Calculated properties

With SevenNet-0 (machine-learned potential), we obtain for a sheet of 1T-PtSe2 (P-3m1) (1 layer) (remark: doubtful: it includes the strain energy of another functional's geometry) an energy of formation of -0.4 eV per atom.
Calculations on the (11-20) surface of hexagonal-diamond Ge (P63/mmc) (6.0 Å film, hydrogen-capped) with PBEsol+D3(BJ) yield a calculated band gap of 2.1 eV.
With PET-OMat-S (machine-learned potential), we obtain for MoCoSi (No. 216) a bulk modulus of 177 GPa.
Calculations on Nb4C3 (No. 69) with LDA yield a lattice constant a of 6.223 Å, a lattice constant b of 6.222 Å, a lattice constant c of 8.823 Å, a density of 7.926 g/cm³, a mean distance to the nearest neighbour of 2.152 Å and a mean distance from C to its 6 nearest neighbours of 2.190 Å.
With PBE+D3(BJ), we obtain for SnGeSe4 (No. 164) a lattice constant a of 3.730 Å and a lattice constant c of 11.75 Å.
With HSE06@PBE, we obtain for H4PF (No. 186) a calculated widest gap near the Fermi level of 6.283 eV and a calculated gap between filled and empty levels of 6.283 eV.
Calculations on the (11-20) face of Ga5P3As2 (No. 160) (slab thickness = 5.9 Å) with PBEsol yield an electron affinity of 5.0 eV.
With PBE, we obtain for Mn3Co (Pm-3m) (remark: doubtful) a calculated band gap of 0.0 eV.